{"compound": "trigonal Mg₃STe₂", "space_group": "P3m1", "method": "GGA-PBEsol", "calculated electronic band gap [eV]": 1.6}
{"compound": "Ta2O5", "space_group": "Cmmm", "system": "(010) surface, 13.1 Å film", "method": "HSE06@PBE", "calculated electronic band gap [eV]": 2.8, "experimental value": "bulk Ta2O5 (phase not stated): band gap = 3.9 eV"}
{"compound": "trigonal CdZn₂Mg₃Te₆(101̄0) surface", "space_group": "P31m", "system": "6.7 Å thick layer", "method": "r²SCAN", "calculated electronic band gap [eV]": 2.8}
{"compound": "Na3AlGeSe", "space_group": "Ima2", "system": "(010) surface, 20.6 Å film", "method": "PBEsol+D3(BJ)", "calculated electronic band gap [eV]": 0.5}
{"compound": "GeSiC2", "space_group": "R3m", "method": "GGA-PBE", "calculated electronic band gap [eV]": 0.3}
{"compound": "ordered In₀.₅Ga₀.₅As", "system": "(100) surface slab, ~12 Å slab cut parallel to the {11-20} planes of the hexagonal parent structure", "method": "HSE06", "calculated electronic band gap [eV]": 1.6}
{"compound": "tetragonal Ta₃Ga₂(100) surface", "space_group": "P4/mbm", "system": "3.4 Å thick layer", "method": "optB88-vdW", "calculated electronic band gap [eV]": 0.0}
{"compound": "diamond-cubic germanium(111) surface", "space_group": "Fd3̄m", "system": "6.6 Å slab, dangling bonds saturated with H", "method": "LDA", "calculated electronic band gap [eV]": 0.9}